DFT results

Mo deposition on an Mo(321) substrate by thermal ALD with sequential exposures to MoO<sub>2</sub>I<sub>2</sub> and then NH<sub>3</sub> (doses: 10 Pa for 2 s then 100 Pa for 10 s, with 5 s purges) was studied in a mean-field microkinetic model on optB88-vdW//rev-vdW-DF2 (worse than guessing on published processes) (remark: this model missed its lab check; every site acts as a step edge in the model; saturation is unsure, as dense layers rebuild the surface; no growth of Mo, with solid MoO2 favoured; that may be false, as this functional puts deposition too far uphill), where its net Mo loading per cycle at T = 100 °C equals 0.00 atoms/nm² and its net Mo loading per cycle at T = 400 °C equals 0.00 atoms/nm².